Simulation summary

Calculations on an atomically thin sheet of GeSb2Se4 (+4.8% in-plane biaxial strain) with HSE06 (remark: doubtful: the step to a band edge, which was taken from another method's bands, may not hold here) yield a computed band-gap energy of 0.00 eV.
With PBEsol, we obtain for K2NiF6 in Fm-3m, #225 a computed band-gap energy of 1.69 eV.
With PBE, we obtain for GdInN2 in R-3m, #166 ((0001) in-plane biaxial strain of +3%) a computed band-gap energy of 0.53 eV.
Calculations on Hf7V in P-6m2 with LDA (remark: doubtful) yield a computed band-gap energy of 0.00 eV.
Calculations on GeSi2O6 in C222, #21 (-0.75% strain applied along the [001] axis) with HSE06@PBE yield a computed band-gap energy of 6.57 eV.
Calculations on LiNaO in P4/nmm (-2.4% biaxial strain in the (001) plane) with WC yield a computed band-gap energy of 3.36 eV.
With HSE06@PBE, we obtain for Cs2YAgF6 in Fm-3m, #225 (+4.5% biaxial strain in (110), no Poisson relaxation) a computed band-gap energy of 5.37 eV.
With HSE03, we obtain for HfWN2 in P3m1, #156 a computed band-gap energy of 0.00 eV.
With GLLB-SC, we obtain for Ga3Al3AsP5 in P1 (at 1.5 GPa) a computed band-gap energy of 2.54 eV.
With r²SCAN, we obtain for Co2Al5 in P63/mmc, #194 ((0001) in-plane biaxial strain of -1.5%) a computed band-gap energy of 0.00 eV.
Calculations on In2AsP in P-4m2, #115 (-2% strain applied along the [001] axis) with revPBE+D3(BJ) yield a computed band-gap energy of 0.00 eV.
Calculations on YLuSi2O7 in C2, #5 ((001) in-plane biaxial strain of +0.8%) with HSE06@PBE yield a computed band-gap energy of 6.44 eV.